Relaxed structures from a DFT study of S at the (21-31) twin boundary in hcp Ru

They can include metastable forms and reference structures, such as a clean host or a free molecule. Learned potentials proposed many of the starting structures, and made any amorphous part.

A periodic cell (Ru168S), relaxed in r2SCAN with the first 24 atoms held:
169
Lattice="8.6692 6.1701 0 -6.474 6.1701 0 0 0 24.8674" pbc="T T T"
Ru -2.416 6.273 0.571
Ru 2.632 6.273 0.571
Ru 7.68 6.273 0.571
Ru -1.919 2.56 0.914
Ru 3.129 2.56 0.914
Ru 1.702 8.73 0.914
Ru -0.534 4.715 1.592
Ru 4.514 4.715 1.592
Ru 3.087 10.885 1.592
Ru 0.551 2.303 1.689
Ru -0.875 8.473 1.689
Ru 4.173 8.473 1.689
Ru -2.361 2.955 23.524
Ru 2.687 2.955 23.524
Ru -3.431 5.287 23.465
Ru 1.617 5.287 23.465
Ru 6.665 5.287 23.465
Ru 1.261 9.125 23.524
Ru 0.234 3.251 24.295
Ru -1.192 9.421 24.295
Ru 3.856 9.421 24.295
Ru -5.105 6.892 24.648
Ru -0.057 6.892 24.648
Ru 4.99 6.892 24.648
Ru -3.015 4.412 2.392
Ru 2.033 4.413 2.394
Ru 0.605 10.582 2.394
Ru -4.115 6.791 2.502
Ru 0.934 6.792 2.504
Ru 5.98 6.791 2.503
Ru -0.16 0.36 3.247
Ru -1.583 6.531 3.25
Ru 3.464 6.531 3.254
Ru -1.241 2.758 3.467
Ru 3.808 2.758 3.469
Ru 2.381 8.928 3.471
Ru 1.284 2.464 4.146
Ru -0.143 8.633 4.15
Ru -4.858 4.866 4.24
Ru 0.191 4.867 4.246
Ru 5.24 4.868 4.248
Ru 4.902 8.632 4.151
Ru -2.333 4.58 4.977
Ru 2.717 4.579 4.978
Ru 1.289 10.749 4.983
Ru -3.398 6.975 5.122
Ru 1.652 6.975 5.126
Ru 6.697 6.975 5.124
Ru 0.552 0.512 5.832
Ru -0.874 6.685 5.841
Ru 4.176 6.687 5.845
Ru -0.526 2.934 5.996
Ru -1.95 9.107 6.005
Ru 3.098 9.105 6.008
Ru 2.004 2.624 6.71
Ru 0.582 8.795 6.718
Ru 5.629 8.792 6.719
Ru -4.123 5.037 6.857
Ru 0.932 5.045 6.86
Ru 5.973 5.044 6.869
Ru -1.593 4.753 7.601
Ru 3.459 4.759 7.603
Ru 2.025 10.928 7.609
Ru -2.649 7.153 7.729
Ru 2.4 7.154 7.741
Ru 7.443 7.152 7.732
Ru -5.193 6.847 8.423
Ru -0.126 6.865 8.446
Ru 4.916 6.859 8.466
Ru 0.201 3.104 8.576
Ru -1.218 9.278 8.579
Ru 3.825 9.272 8.59
Ru -2.299 2.803 9.267
Ru 2.764 2.816 9.256
Ru 1.328 8.978 9.262
Ru -3.407 5.159 9.467
Ru 1.627 5.204 9.482
Ru 6.675 5.195 9.522
Ru -0.91 4.918 10.226
Ru 4.134 4.918 10.235
Ru -0.546 1.12 10.311
Ru -1.922 7.285 10.296
Ru 3.098 7.292 10.345
Ru 2.718 11.091 10.273
Ru -4.439 7.013 10.872
Ru 0.928 3.288 11
Ru 0.589 7.073 11.017
Ru 5.632 7.067 11.033
Ru -0.453 9.414 11.068
Ru 4.58 9.403 11.078
Ru 3.475 2.914 11.823
Ru 1.989 9.103 11.848
Ru -1.633 2.954 11.854
Ru -2.793 5.448 12.188
Ru 2.234 5.441 12.201
Ru 7.269 5.446 12.204
S 1.673 1.95 12.778
Ru -0.442 6.115 12.98
Ru 4.609 6.057 13.008
Ru -5.523 5.924 13.058
Ru 0.41 3.712 13.448
Ru 4.142 9.712 13.355
Ru -0.925 9.764 13.357
Ru -0.955 1.465 14.048
Ru 2.712 7.612 14.045
Ru -2.025 3.866 14.143
Ru 3.095 3.909 14.142
Ru -2.302 7.63 14.096
Ru 1.648 10.029 14.122
Ru 0.152 7.935 14.868
Ru 5.199 7.911 14.863
Ru 1.592 1.74 14.962
Ru -3.781 5.506 15.006
Ru 6.305 5.537 14.961
Ru 1.252 5.571 14.976
Ru -1.282 5.805 15.73
Ru 3.771 5.803 15.717
Ru 2.339 11.976 15.713
Ru -1.615 9.579 15.937
Ru 3.431 9.579 15.935
Ru -0.207 3.4 15.951
Ru -2.716 3.701 16.633
Ru 2.331 3.699 16.616
Ru 0.91 9.875 16.61
Ru -3.042 7.462 16.746
Ru 2.005 7.473 16.72
Ru 7.049 7.469 16.727
Ru 0.891 1.589 17.509
Ru -0.518 7.764 17.453
Ru 4.527 7.761 17.452
Ru -4.511 5.365 17.6
Ru 0.548 5.365 17.594
Ru 5.593 5.367 17.594
Ru -1.977 5.655 18.317
Ru 3.072 5.66 18.316
Ru 1.638 11.821 18.316
Ru -0.905 3.242 18.493
Ru 4.147 3.24 18.475
Ru 2.72 9.408 18.473
Ru -3.433 3.548 19.188
Ru 1.616 3.549 19.19
Ru 0.191 9.719 19.183
Ru 1.276 7.301 19.334
Ru 6.321 7.301 19.337
Ru -3.769 7.302 19.351
Ru 0.174 1.415 20.09
Ru -1.249 7.586 20.083
Ru 3.797 7.585 20.083
Ru -5.243 5.193 20.214
Ru -0.195 5.195 20.214
Ru 4.852 5.194 20.211
Ru -2.709 5.487 20.928
Ru 2.34 5.489 20.927
Ru 7.385 5.489 20.93
Ru 3.427 3.073 21.046
Ru 1.999 9.242 21.043
Ru -1.623 3.071 21.05
Ru 0.876 3.369 21.733
Ru -0.549 9.539 21.728
Ru 4.495 9.539 21.732
Ru -4.463 7.158 21.983
Ru 0.586 7.16 21.979
Ru 5.633 7.16 21.981
Ru -0.505 1.272 22.718
Ru -1.929 7.445 22.71
Ru 3.117 7.445 22.708
Ru -0.889 5.06 22.808
Ru 4.157 5.06 22.808
Ru 2.731 11.229 22.809

A periodic cell (Ru168S), relaxed in r2SCAN with the first 24 atoms held:
169
Lattice="8.6692 6.1701 0 -6.474 6.1701 0 0 0 24.8674" pbc="T T T"
Ru -2.416 6.273 0.571
Ru 2.632 6.273 0.571
Ru 7.68 6.273 0.571
Ru -1.919 2.56 0.914
Ru 3.129 2.56 0.914
Ru 1.702 8.73 0.914
Ru -0.534 4.715 1.592
Ru 4.514 4.715 1.592
Ru 3.087 10.885 1.592
Ru 0.551 2.303 1.689
Ru -0.875 8.473 1.689
Ru 4.173 8.473 1.689
Ru -2.361 2.955 23.524
Ru 2.687 2.955 23.524
Ru -3.431 5.287 23.465
Ru 1.617 5.287 23.465
Ru 6.665 5.287 23.465
Ru 1.261 9.125 23.524
Ru 0.234 3.251 24.295
Ru -1.192 9.421 24.295
Ru 3.856 9.421 24.295
Ru -5.105 6.892 24.648
Ru -0.057 6.892 24.648
Ru 4.99 6.892 24.648
Ru -3.019 4.416 2.391
Ru 2.029 4.416 2.391
Ru 0.602 10.586 2.392
Ru -4.119 6.794 2.503
Ru 0.929 6.795 2.505
Ru 5.975 6.793 2.499
Ru -0.166 0.366 3.246
Ru -1.59 6.537 3.25
Ru 3.457 6.537 3.251
Ru -1.248 2.765 3.463
Ru 3.801 2.764 3.467
Ru 2.373 8.934 3.466
Ru 1.273 2.471 4.149
Ru -0.152 8.641 4.149
Ru 4.893 8.64 4.147
Ru -4.866 4.875 4.242
Ru 0.182 4.875 4.241
Ru 5.23 4.875 4.243
Ru -2.344 4.588 4.977
Ru 2.705 4.587 4.977
Ru 1.279 10.757 4.979
Ru -3.408 6.985 5.124
Ru 1.64 6.985 5.124
Ru 6.688 6.985 5.121
Ru 0.546 0.526 5.832
Ru -0.887 6.694 5.841
Ru 4.161 6.696 5.84
Ru -0.536 2.946 6
Ru -1.964 9.116 6.004
Ru 3.083 9.119 6.004
Ru 1.993 2.636 6.717
Ru 0.566 8.809 6.716
Ru 5.61 8.813 6.709
Ru -4.137 5.055 6.862
Ru 0.915 5.058 6.861
Ru 5.957 5.054 6.863
Ru -1.611 4.766 7.607
Ru 3.442 4.774 7.596
Ru 2.008 10.946 7.608
Ru -2.668 7.163 7.736
Ru 2.381 7.17 7.737
Ru 7.415 7.17 7.69
Ru -5.203 6.862 8.444
Ru -0.152 6.883 8.447
Ru 4.896 6.877 8.452
Ru 0.182 3.12 8.578
Ru -1.24 9.292 8.573
Ru 3.8 9.288 8.574
Ru -2.333 2.816 9.254
Ru 2.748 2.834 9.265
Ru 1.302 8.997 9.263
Ru -3.441 5.188 9.482
Ru 1.607 5.231 9.46
Ru 6.649 5.218 9.51
Ru -0.935 4.942 10.228
Ru 4.114 4.933 10.23
Ru -0.589 1.13 10.267
Ru -1.955 7.306 10.32
Ru 3.072 7.31 10.338
Ru 2.7 11.074 10.251
Ru 0.993 3.35 11.029
Ru -4.432 7.082 10.953
Ru 0.563 7.071 11.013
Ru 5.579 7.071 11.036
Ru -0.488 9.432 11.059
Ru 4.529 9.416 11.061
Ru 3.464 2.947 11.841
Ru -1.699 3.014 11.844
Ru 1.951 9.093 11.865
Ru 2.224 5.445 12.225
Ru 7.249 5.4 12.182
Ru -2.818 5.489 12.207
S 0.26 1.571 12.307
Ru 4.615 6.039 13.02
Ru -0.434 6.076 13.002
Ru -5.441 5.852 13.159
Ru 0.498 3.658 13.427
Ru 4.22 9.638 13.363
Ru -0.889 9.746 13.378
Ru -0.978 1.45 14.147
Ru 3.091 3.849 14.124
Ru -2.31 7.614 14.052
Ru 2.729 7.606 14.062
Ru 1.697 10.029 14.127
Ru -1.985 3.897 14.154
Ru 1.631 1.714 14.901
Ru 0.173 7.904 14.869
Ru 5.203 7.884 14.91
Ru -3.751 5.505 15.04
Ru 1.278 5.534 14.972
Ru 6.312 5.513 14.983
Ru -1.247 5.801 15.733
Ru 3.786 5.785 15.719
Ru 2.36 11.959 15.738
Ru -0.182 3.391 15.942
Ru -1.605 9.563 15.933
Ru 3.457 9.562 15.947
Ru -2.693 3.685 16.639
Ru 2.349 3.684 16.614
Ru 0.928 9.857 16.605
Ru -3.029 7.46 16.724
Ru 2.018 7.459 16.722
Ru 7.061 7.454 16.767
Ru 0.921 1.578 17.462
Ru 4.537 7.747 17.471
Ru -0.504 7.752 17.456
Ru -4.489 5.347 17.609
Ru 5.607 5.348 17.595
Ru 0.565 5.353 17.598
Ru -1.962 5.647 18.316
Ru 3.083 5.646 18.316
Ru 1.655 11.81 18.33
Ru -0.884 3.226 18.492
Ru 4.16 3.23 18.477
Ru 2.731 9.4 18.479
Ru -3.419 3.539 19.195
Ru 1.629 3.539 19.187
Ru 0.203 9.709 19.186
Ru -3.761 7.292 19.34
Ru 1.286 7.292 19.337
Ru 6.332 7.29 19.349
Ru 0.186 1.404 20.09
Ru -1.242 7.579 20.084
Ru 3.803 7.576 20.089
Ru -5.234 5.186 20.219
Ru -0.185 5.187 20.214
Ru 4.86 5.186 20.214
Ru -2.701 5.482 20.929
Ru 2.346 5.483 20.928
Ru 7.393 5.481 20.933
Ru 3.433 3.065 21.045
Ru 2.005 9.234 21.047
Ru -1.614 3.064 21.051
Ru 0.882 3.364 21.73
Ru -0.545 9.534 21.729
Ru 4.502 9.533 21.733
Ru -4.457 7.155 21.98
Ru 0.59 7.156 21.98
Ru 5.637 7.155 21.984
Ru -0.5 1.271 22.715
Ru -1.926 7.442 22.711
Ru 3.12 7.441 22.713
Ru -0.887 5.057 22.809
Ru 4.159 5.057 22.809
Ru 2.732 11.227 22.812

A periodic cell (Ru168S), relaxed in r2SCAN with the first 24 atoms held:
169
Lattice="8.6692 6.1701 0 -6.474 6.1701 0 0 0 24.8674" pbc="T T T"
Ru -2.416 6.273 0.571
Ru 2.632 6.273 0.571
Ru 7.68 6.273 0.571
Ru -1.919 2.56 0.914
Ru 3.129 2.56 0.914
Ru 1.702 8.73 0.914
Ru -0.534 4.715 1.592
Ru 4.514 4.715 1.592
Ru 3.087 10.885 1.592
Ru 0.551 2.303 1.689
Ru -0.875 8.473 1.689
Ru 4.173 8.473 1.689
Ru -2.361 2.955 23.524
Ru 2.687 2.955 23.524
Ru -3.431 5.287 23.465
Ru 1.617 5.287 23.465
Ru 6.665 5.287 23.465
Ru 1.261 9.125 23.524
Ru 0.234 3.251 24.295
Ru -1.192 9.421 24.295
Ru 3.856 9.421 24.295
Ru -5.105 6.892 24.648
Ru -0.057 6.892 24.648
Ru 4.99 6.892 24.648
Ru -3.019 4.414 2.391
Ru 2.029 4.415 2.393
Ru 0.602 10.584 2.393
Ru -4.119 6.792 2.502
Ru 0.929 6.793 2.504
Ru 5.975 6.793 2.503
Ru -0.166 0.364 3.244
Ru -1.59 6.534 3.25
Ru 3.458 6.535 3.252
Ru -1.247 2.761 3.468
Ru 3.801 2.761 3.468
Ru 2.373 8.931 3.468
Ru 1.274 2.47 4.146
Ru -0.153 8.637 4.149
Ru -4.867 4.87 4.238
Ru 0.182 4.872 4.248
Ru 5.23 4.872 4.246
Ru 4.893 8.636 4.15
Ru -2.342 4.585 4.978
Ru 2.705 4.585 4.977
Ru 1.277 10.753 4.978
Ru -3.409 6.981 5.121
Ru 1.638 6.979 5.126
Ru 6.685 6.98 5.121
Ru 0.537 0.518 5.83
Ru -0.887 6.692 5.844
Ru 4.16 6.693 5.843
Ru -0.538 2.943 6.003
Ru -1.964 9.114 6.004
Ru 3.084 9.109 6.005
Ru 1.992 2.637 6.71
Ru 0.564 8.801 6.716
Ru 5.613 8.802 6.717
Ru -4.14 5.043 6.851
Ru 0.913 5.052 6.865
Ru 5.956 5.052 6.865
Ru -1.61 4.763 7.603
Ru 3.436 4.77 7.606
Ru 2.006 10.937 7.599
Ru -2.67 7.165 7.731
Ru 2.377 7.163 7.743
Ru 7.416 7.162 7.731
Ru -5.221 6.859 8.389
Ru -0.149 6.87 8.458
Ru 4.892 6.87 8.457
Ru 0.184 3.108 8.579
Ru -1.239 9.284 8.575
Ru 3.803 9.287 8.582
Ru -2.318 2.818 9.264
Ru 2.735 2.834 9.261
Ru 1.304 8.992 9.259
Ru -3.431 5.186 9.465
Ru 1.599 5.209 9.512
Ru 6.653 5.21 9.51
Ru -0.931 4.91 10.231
Ru 4.117 4.943 10.217
Ru -0.566 1.139 10.319
Ru -1.944 7.295 10.292
Ru 3.067 7.311 10.335
Ru 2.693 11.107 10.254
Ru -4.503 7.07 10.849
Ru 0.56 7.082 11.042
Ru 5.597 7.083 11.018
Ru 0.906 3.277 11.077
Ru -0.48 9.429 11.057
Ru 4.552 9.429 11.06
Ru 3.474 2.986 11.819
Ru 1.98 9.119 11.849
Ru -1.674 2.935 11.86
Ru -2.833 5.444 12.175
Ru 7.208 5.442 12.207
Ru 2.257 5.473 12.214
Ru -5.562 5.781 12.962
Ru -0.407 6.041 13.011
Ru 4.63 6.046 13.02
S -4.077 7.469 12.954
Ru 0.498 3.622 13.362
Ru 4.179 9.659 13.375
Ru -0.89 9.767 13.371
Ru -0.927 1.45 14.025
Ru 2.748 7.596 14.046
Ru -1.957 3.863 14.134
Ru 3.099 3.907 14.142
Ru 1.668 10.008 14.134
Ru -2.237 7.63 14.168
Ru 1.567 1.787 14.938
Ru 0.226 7.907 14.867
Ru 5.234 7.889 14.879
Ru -3.762 5.477 15.015
Ru 1.268 5.538 14.978
Ru 6.325 5.52 14.966
Ru -1.253 5.791 15.743
Ru 3.796 5.79 15.726
Ru 2.353 11.963 15.707
Ru -0.181 3.398 15.949
Ru -1.595 9.565 15.935
Ru 3.452 9.572 15.945
Ru -2.693 3.692 16.618
Ru 2.344 3.684 16.614
Ru 0.932 9.864 16.618
Ru 2.024 7.461 16.723
Ru 7.072 7.459 16.728
Ru -3.026 7.456 16.757
Ru 0.913 1.579 17.503
Ru -0.498 7.754 17.456
Ru 4.546 7.753 17.457
Ru -4.493 5.358 17.594
Ru 0.565 5.355 17.599
Ru 5.613 5.36 17.6
Ru -1.961 5.647 18.323
Ru 3.089 5.653 18.32
Ru 1.657 11.815 18.314
Ru -0.89 3.234 18.484
Ru 4.165 3.233 18.477
Ru 2.735 9.4 18.477
Ru -3.419 3.543 19.187
Ru 1.631 3.541 19.191
Ru 0.204 9.714 19.186
Ru 1.289 7.295 19.337
Ru 6.336 7.294 19.336
Ru -3.757 7.295 19.352
Ru 0.185 1.411 20.091
Ru -1.239 7.58 20.084
Ru 3.808 7.579 20.084
Ru -5.233 5.188 20.214
Ru -0.184 5.19 20.215
Ru 4.863 5.189 20.213
Ru -2.7 5.483 20.93
Ru 2.349 5.485 20.928
Ru 7.394 5.485 20.93
Ru -1.615 3.068 21.049
Ru 3.435 3.068 21.047
Ru 2.007 9.238 21.045
Ru 0.882 3.366 21.733
Ru -0.543 9.537 21.729
Ru 4.502 9.535 21.73
Ru -4.457 7.156 21.985
Ru 0.592 7.157 21.979
Ru 5.639 7.158 21.981
Ru -0.501 1.272 22.715
Ru -1.925 7.443 22.712
Ru 3.122 7.443 22.71
Ru -0.887 5.058 22.809
Ru 4.16 5.059 22.809
Ru 2.734 11.228 22.808

A periodic cell (Ru167S), relaxed in r2SCAN with the first 24 atoms held:
168
Lattice="8.6692 6.1701 0 -6.474 6.1701 0 0 0 24.8674" pbc="T T T"
Ru -2.416 6.273 0.571
Ru 2.632 6.273 0.571
Ru 7.68 6.273 0.571
Ru -1.919 2.56 0.914
Ru 3.129 2.56 0.914
Ru 1.702 8.73 0.914
Ru -0.534 4.715 1.592
Ru 4.514 4.715 1.592
Ru 3.087 10.885 1.592
Ru 0.551 2.303 1.689
Ru -0.875 8.473 1.689
Ru 4.173 8.473 1.689
Ru -2.361 2.955 23.524
Ru 2.687 2.955 23.524
Ru -3.431 5.287 23.465
Ru 1.617 5.287 23.465
Ru 6.665 5.287 23.465
Ru 1.261 9.125 23.524
Ru 0.234 3.251 24.295
Ru -1.192 9.421 24.295
Ru 3.856 9.421 24.295
Ru -5.105 6.892 24.648
Ru -0.057 6.892 24.648
Ru 4.99 6.892 24.648
Ru -3.012 4.408 2.402
Ru 2.036 4.408 2.403
Ru 0.61 10.578 2.405
Ru -4.11 6.79 2.513
Ru 0.939 6.791 2.512
Ru 5.986 6.791 2.513
Ru -0.15 0.357 3.263
Ru -1.577 6.527 3.26
Ru 3.471 6.527 3.262
Ru -1.236 2.752 3.478
Ru 3.815 2.752 3.479
Ru 2.387 8.922 3.48
Ru 1.288 2.456 4.159
Ru -0.137 8.628 4.162
Ru 4.909 8.627 4.162
Ru -4.85 4.861 4.258
Ru 0.198 4.862 4.259
Ru 5.246 4.863 4.26
Ru -2.326 4.57 4.991
Ru 2.725 4.571 4.993
Ru 1.298 10.74 4.997
Ru -3.388 6.966 5.135
Ru 1.66 6.968 5.139
Ru 6.707 6.967 5.139
Ru 0.563 0.503 5.861
Ru -0.864 6.675 5.858
Ru 4.184 6.678 5.859
Ru -0.513 2.925 6.019
Ru -1.938 9.097 6.022
Ru 3.109 9.097 6.028
Ru 2.02 2.612 6.73
Ru 0.594 8.787 6.737
Ru 5.64 8.784 6.738
Ru -4.111 5.031 6.887
Ru 0.939 5.029 6.875
Ru 5.987 5.034 6.881
Ru -1.583 4.745 7.626
Ru 3.465 4.747 7.632
Ru 2.036 10.913 7.638
Ru -2.638 7.142 7.755
Ru 2.413 7.14 7.762
Ru 7.461 7.136 7.762
Ru -5.163 6.841 8.484
Ru -0.111 6.841 8.472
Ru 4.928 6.847 8.482
Ru 0.221 3.082 8.586
Ru -1.205 9.263 8.603
Ru 3.837 9.262 8.61
Ru -2.281 2.789 9.28
Ru 2.764 2.795 9.278
Ru 1.342 8.944 9.309
Ru -3.409 5.176 9.537
Ru 1.645 5.18 9.532
Ru 6.686 5.17 9.533
Ru -0.877 4.893 10.191
Ru 4.157 4.901 10.257
Ru -1.935 7.287 10.304
Ru 2.722 11.058 10.27
Ru -0.497 1.106 10.357
Ru 3.108 7.282 10.367
Ru 5.668 7.068 11.032
Ru 0.971 3.216 11.077
Ru -4.413 7.031 11.058
Ru 0.572 7.024 11.062
Ru -0.47 9.394 11.104
Ru 4.607 9.401 11.116
Ru -1.591 2.936 11.848
Ru 3.416 2.917 11.853
Ru 1.983 9.089 11.866
Ru 2.324 5.427 12.15
Ru 7.324 5.445 12.199
Ru -2.577 5.459 12.215
Ru -5.482 6.107 12.989
Ru 4.62 6.112 12.998
S -0.554 6.471 13.056
Ru -0.974 9.849 13.347
Ru 4.104 9.816 13.34
Ru 0.538 3.487 13.381
Ru -0.925 1.426 14.029
Ru 2.727 7.659 14.033
Ru -1.993 3.826 14.129
Ru 3.039 3.888 14.117
Ru -2.356 7.672 14.053
Ru 1.62 10.058 14.117
Ru 1.159 5.551 14.808
Ru 5.195 7.955 14.835
Ru 1.559 1.752 14.854
Ru 0.151 7.991 14.867
Ru -3.803 5.551 14.959
Ru 6.277 5.562 14.978
Ru -1.319 5.811 15.748
Ru 3.719 5.826 15.694
Ru 2.329 11.984 15.712
Ru -0.213 3.422 15.931
Ru 4.828 3.437 15.91
Ru 3.42 9.595 15.91
Ru -2.729 3.718 16.615
Ru 2.305 3.748 16.581
Ru 0.891 9.875 16.594
Ru -3.078 7.504 16.713
Ru 1.984 7.485 16.697
Ru 7.037 7.486 16.702
Ru 0.886 1.608 17.442
Ru -0.53 7.774 17.438
Ru 4.509 7.77 17.429
Ru -4.52 5.385 17.574
Ru 0.532 5.382 17.577
Ru 5.574 5.38 17.574
Ru -1.989 5.672 18.282
Ru 3.054 5.671 18.292
Ru 1.631 11.839 18.298
Ru -0.909 3.246 18.465
Ru 4.135 3.254 18.458
Ru 2.707 9.415 18.453
Ru -3.443 3.562 19.173
Ru 1.607 3.56 19.169
Ru 0.178 9.733 19.173
Ru -3.784 7.313 19.32
Ru 1.265 7.314 19.322
Ru 6.31 7.31 19.321
Ru 0.167 1.424 20.075
Ru -1.259 7.598 20.068
Ru 3.789 7.596 20.07
Ru -5.252 5.203 20.2
Ru -0.203 5.203 20.189
Ru 4.843 5.204 20.2
Ru -2.717 5.495 20.917
Ru 2.331 5.496 20.915
Ru 7.378 5.496 20.916
Ru -1.63 3.082 21.036
Ru 3.419 3.08 21.033
Ru 1.993 9.251 21.032
Ru 0.873 3.375 21.719
Ru -0.554 9.544 21.719
Ru 4.494 9.545 21.719
Ru -4.466 7.165 21.973
Ru 0.581 7.164 21.971
Ru 5.629 7.165 21.97
Ru -0.506 1.279 22.697
Ru -1.932 7.448 22.699
Ru 3.115 7.448 22.699
Ru -0.892 5.063 22.797
Ru 4.156 5.063 22.799
Ru 2.73 11.232 22.798

A periodic cell (Ru167S), relaxed in r2SCAN with the first 24 atoms held:
168
Lattice="8.6692 6.1701 0 -6.474 6.1701 0 0 0 24.8674" pbc="T T T"
Ru -2.416 6.273 0.571
Ru 2.632 6.273 0.571
Ru 7.68 6.273 0.571
Ru -1.919 2.56 0.914
Ru 3.129 2.56 0.914
Ru 1.702 8.73 0.914
Ru -0.534 4.715 1.592
Ru 4.514 4.715 1.592
Ru 3.087 10.885 1.592
Ru 0.551 2.303 1.689
Ru -0.875 8.473 1.689
Ru 4.173 8.473 1.689
Ru -2.361 2.955 23.524
Ru 2.687 2.955 23.524
Ru -3.431 5.287 23.465
Ru 1.617 5.287 23.465
Ru 6.665 5.287 23.465
Ru 1.261 9.125 23.524
Ru 0.234 3.251 24.295
Ru -1.192 9.421 24.295
Ru 3.856 9.421 24.295
Ru -5.105 6.892 24.648
Ru -0.057 6.892 24.648
Ru 4.99 6.892 24.648
Ru -3.02 4.414 2.405
Ru 2.026 4.413 2.403
Ru 0.601 10.583 2.404
Ru -4.122 6.793 2.518
Ru 0.927 6.794 2.518
Ru 5.974 6.793 2.513
Ru -0.17 0.365 3.263
Ru -1.595 6.534 3.265
Ru 3.453 6.533 3.264
Ru -1.253 2.759 3.48
Ru 3.793 2.76 3.48
Ru 2.368 8.927 3.48
Ru 1.262 2.469 4.171
Ru -0.163 8.636 4.163
Ru 4.885 8.636 4.164
Ru -4.873 4.872 4.261
Ru 0.173 4.872 4.264
Ru 5.221 4.871 4.261
Ru -2.352 4.582 5.003
Ru 2.692 4.582 5
Ru 1.267 10.751 4.998
Ru -3.42 6.981 5.147
Ru 1.627 6.98 5.137
Ru 6.674 6.98 5.142
Ru 0.527 0.52 5.86
Ru -0.901 6.689 5.866
Ru 4.145 6.691 5.865
Ru -0.548 2.942 6.046
Ru -1.98 9.107 6.024
Ru 3.069 9.112 6.023
Ru 0.553 8.797 6.736
Ru 5.595 8.804 6.738
Ru 1.976 2.628 6.75
Ru 0.896 5.046 6.898
Ru 5.938 5.044 6.883
Ru -4.157 5.055 6.891
Ru -1.646 4.774 7.645
Ru 3.42 4.758 7.629
Ru 1.989 10.933 7.63
Ru 2.346 7.136 7.785
Ru -2.685 7.157 7.779
Ru 7.408 7.157 7.754
Ru -5.214 6.866 8.493
Ru -0.187 6.865 8.499
Ru 4.878 6.863 8.47
Ru 0.164 3.108 8.602
Ru -1.277 9.282 8.601
Ru 3.781 9.283 8.596
Ru -2.359 2.82 9.277
Ru 2.717 2.831 9.332
Ru 1.273 8.993 9.282
Ru 6.619 5.193 9.532
Ru 1.611 5.256 9.514
Ru -3.485 5.226 9.555
Ru -0.611 1.086 10.347
Ru -0.946 4.931 10.281
Ru 4.082 4.915 10.284
Ru 3.061 7.311 10.343
Ru 2.668 11.076 10.262
Ru -2.016 7.325 10.407
S 0.399 3.096 10.974
Ru 0.555 7.073 11.037
Ru 5.572 7.057 11.031
Ru -4.502 7.106 11.062
Ru -0.522 9.404 11.074
Ru 4.511 9.414 11.082
Ru -1.745 2.899 11.89
Ru 3.31 3 11.892
Ru 1.94 9.1 11.866
Ru 7.279 5.441 12.218
Ru -2.835 5.474 12.224
Ru 2.268 5.528 12.248
Ru -5.481 5.994 13.033
Ru -0.42 6.016 13.01
Ru 4.653 6.053 13.029
Ru 0.715 3.534 13.17
Ru -0.914 9.746 13.347
Ru 4.143 9.728 13.357
Ru -0.872 1.437 14.028
Ru -2.289 7.609 14.017
Ru 2.753 7.613 14.028
Ru -1.926 3.88 14.097
Ru 3.137 3.887 14.144
Ru 1.671 10.025 14.127
Ru 1.625 1.721 14.82
Ru 0.186 7.903 14.827
Ru 5.24 7.918 14.847
Ru -3.755 5.524 14.942
Ru 1.294 5.514 14.917
Ru 6.344 5.538 14.942
Ru -1.234 5.796 15.685
Ru 3.818 5.81 15.705
Ru 2.387 11.971 15.688
Ru -0.127 3.4 15.833
Ru -1.576 9.575 15.925
Ru 3.465 9.576 15.921
Ru -2.663 3.701 16.576
Ru 2.373 3.699 16.594
Ru 0.943 9.87 16.596
Ru -3.015 7.463 16.679
Ru 2.03 7.461 16.683
Ru 7.086 7.467 16.682
Ru 0.936 1.594 17.418
Ru -0.487 7.75 17.428
Ru 4.559 7.761 17.433
Ru -4.471 5.361 17.569
Ru 0.574 5.356 17.565
Ru 5.627 5.364 17.578
Ru -1.95 5.653 18.286
Ru 3.095 5.653 18.29
Ru 1.67 11.825 18.292
Ru -0.87 3.237 18.441
Ru 4.174 3.23 18.458
Ru 2.747 9.403 18.458
Ru -3.404 3.547 19.163
Ru 1.639 3.546 19.164
Ru 0.215 9.715 19.169
Ru -3.751 7.298 19.313
Ru 1.297 7.296 19.314
Ru 6.348 7.301 19.313
Ru 0.196 1.415 20.061
Ru -1.231 7.583 20.065
Ru 3.816 7.584 20.068
Ru -5.225 5.192 20.192
Ru -0.177 5.19 20.187
Ru 4.87 5.192 20.193
Ru -2.695 5.487 20.91
Ru 2.353 5.487 20.912
Ru 7.401 5.489 20.911
Ru -1.606 3.071 21.027
Ru 3.44 3.069 21.031
Ru 2.013 9.24 21.033
Ru 0.888 3.368 21.716
Ru -0.539 9.538 21.717
Ru 4.511 9.539 21.715
Ru -4.451 7.159 21.965
Ru 0.597 7.158 21.967
Ru 5.645 7.159 21.968
Ru -0.495 1.276 22.696
Ru -1.922 7.445 22.697
Ru 3.127 7.445 22.699
Ru -0.885 5.058 22.794
Ru 4.163 5.058 22.797
Ru 2.737 11.228 22.794
